Simulation summary

Formula; Symmetry; System; Functional; Cell volume per atom [Å^3/atom]
Li-In-Sn compound Li2InSn; Fm-3m; under 2 GPa; GGA-PBEsol; 18.2